DFT-HSE06 predicts that Ti2NbMoN2 (space group P4mm) has a calculated bandgap of 0.00 eV.